Calculated properties

SnSiC2 in P63mc, -2.4% biaxial strain in the (0001) plane | r²SCAN | elastic strain energy 21.42 meV atom⁻¹ | average in-plane stress (tensile positive) -11.31 GPa
Zn₅Mg₂O₇ in R3m, rhombohedral, -0.5% biaxial strain in the (10-10) plane | r²SCAN | elastic strain energy 0.380 meV atom⁻¹ | average in-plane stress (tensile positive) -0.974 GPa